Simulation summary

formula & space group & system & theory & remark & γ$_{surf}$ [J/m^2] \\
\hline
HfNi$_{12}$Zn$_{3}$(110) & Im$\bar{3}$m & - & DFT (r2SCAN) & - & 2.29 \\
Nb4N5 & I4/m & (001) surface & DFT (PBEsol) & - & 1.41 \\
Li$_{2}$SrSiO$_{4}$(01$\bar{1}$4) & P3$_{1}$21 & - & DFT (r2SCAN) & - & 1.10 \\
MgScTa$_{2}$N$_{4}$(10$\bar{1}$0) & P$\bar{3}$m1 & - & DFT (r2SCAN) & - & 2.06 \\
TaNb2MoIr2Pt6 & Pmm2 & (010) surface & DFT (r2SCAN) & - & 2.42 \\
Ba$_{2}$HfTe$_{4}$(021) & Pbam & - & r2SCAN+rVV10 & perhaps lowered by a distortion & 0.43 \\
Mo$_{4}$Si$_{7}$(201) & P$\bar{4}$c2 & - & DFT (r2SCAN) & - & 2.05 \\
W(N3)6 & P-3 & (11-21) surface & r2SCAN+rVV10 & perhaps lowered by a distortion & 0.14 \\